Compound	Symmetry	Method	Result
CeAmSe₃	Cmcm, no. 63	r²SCAN+rVV10	absolute value of the spin moment μS at the Ce site (SOC included) 0.66 μ_B; absolute value of the spin moment μS at the Am site (SOC included) 5.98 μ_B; net spin magnetic moment including spin–orbit interaction 6.83 μB per formula unit
Ti6TaAl5	Cmmm	DFT-r2SCAN	hyperbolic spectral bandwidth Δ(ħω) 0.00 eV; average interband dielectric loss factor ε″ over the 800–2500 nm band 37
pentatitanium trisilicide (Ti₅Si₃)	I4/mcm, no. 140	DFT-r2SCAN	titanium 3d occupation number per atom 3.0; titanium 3d band centre (filled states only, Fermi level at zero) -1.48 eV; silicon 3p occupation number per atom 3.2; silicon 3p band centre (filled states only, Fermi level at zero) -3.09 eV
Pd5CuAu6	Cmmm	DFT-r2SCAN	computed electronic band gap 0.00 eV
C₂₁H₁₈Si	P1̄, no. 2	r²SCAN+rVV10	VB1–VB2 splitting 0.00 eV
K₂U₃N₆	C2/m, no. 12	DFT-r2SCAN	separation of the two highest valence bands in the VBM spin channel 1.22 eV
Na₆(SO₄)₂IF	Fm3̄m, no. 225	r²SCAN shifted to the HSE06 gap	long-wavelength refractive index 1.54; ion-clamped dielectric constant 2.38; refractive index at a wavelength of 589 nm 1.56; Abbe number (νd) 62; direct-transition absorption onset at α = 1 × 10⁴ cm⁻¹ 7.51 eV; computed E_onset − Eg 0.68 eV
MgPdZn₂	I4/mmm, no. 139	DFT-r2SCAN	unscreened free-carrier plasma energy ħω_p 6.81 eV; minimum principal-axis bare plasma energy ħω_p,min 5.23 eV; lowest-energy plasmon 13.86 eV; plasmonic quality factor −ε1/ε2 at 633 nm 0.30; solar energy absorption of an opaque layer 33 %; visible light transmission (VLT) through a 10 nm film 21 %